Simulation summary

crystal; space group; method; result
triclinic HgAl₂TeSe₃; #1; r2SCAN+rVV10; "minimum Al–Se interatomic distance 2.40 Å; minimum Al–Te interatomic distance 2.62 Å; minimum Hg–Se interatomic distance 2.68 Å"
rhombohedral Y₈Pt₃PTe₄; #166; r2SCAN+rVV10; "minimum Y–Pt interatomic distance 2.83 Å; minimum Y–P interatomic distance 2.85 Å; minimum Y–Te interatomic distance 3.14 Å"
tetragonal Ni₃Pt₂; #139; r2SCAN; "dNN(Ni–Ni) 2.45 Å; minimum Ni–Pt interatomic distance 2.60 Å"
rhombohedral UHICl; #160; r2SCAN+rVV10; "minimum U–H interatomic distance 2.32 Å; minimum U–Cl interatomic distance 2.89 Å; minimum H–I interatomic distance 3.16 Å"
La5Pt5Au2; C2/m; r2SCAN; "dNN(Pt–Pt) 2.72 Å; minimum Pt–Au interatomic distance 2.77 Å; minimum La–Pt interatomic distance 2.99 Å"
ScH3; Fm-3m; r2SCAN; "dNN(H–H) 2.06 Å; minimum Sc–H interatomic distance 2.06 Å"
CaLa5Se6; C2/m; r2SCAN+rVV10; "minimum Ca–Se interatomic distance 2.95 Å; minimum La–Se interatomic distance 3.02 Å"
monoclinic CsRh₅Se₈; #12; r2SCAN; "minimum Rh–Se interatomic distance 2.44 Å; minimum Cs–Se interatomic distance 3.57 Å"
monoclinic AgCuScCl₆; #15; r2SCAN+U; "minimum Cu–Cl interatomic distance 2.32 Å; minimum Sc–Cl interatomic distance 2.43 Å; minimum Ag–Cl interatomic distance 2.57 Å"
tetragonal Zr₂MnCu; #123; r2SCAN; "minimum Zr–Cu interatomic distance 2.83 Å; minimum Zr–Mn interatomic distance 2.91 Å"
orthorhombic RbK₃P₂O₇; #20; r2SCAN; "minimum P–O interatomic distance 1.51 Å; minimum K–O interatomic distance 2.61 Å; minimum Rb–O interatomic distance 2.76 Å"
monoclinic LiAc₂RuO₆; #12; r2SCAN; "minimum Ru–O interatomic distance 1.95 Å; minimum Li–O interatomic distance 2.07 Å; minimum Ac–O interatomic distance 2.53 Å"
cubic HfNbRu₂; #225; r2SCAN; "minimum Hf–Ru interatomic distance 2.77 Å; minimum Nb–Ru interatomic distance 2.77 Å"
tetragonal TiMnCu₄Zn₂; #123; r2SCAN; "minimum Cu–Zn interatomic distance 2.56 Å; minimum Mn–Cu interatomic distance 2.56 Å; minimum Ti–Cu interatomic distance 2.56 Å"
NaPbF3; R3c; r2SCAN; "minimum Na–F interatomic distance 2.24 Å; minimum Pb–F interatomic distance 2.37 Å"
orthorhombic Ag₄GeTe₄; #63; r2SCAN+rVV10; "minimum Ge–Te interatomic distance 2.62 Å; minimum Ag–Te interatomic distance 2.74 Å"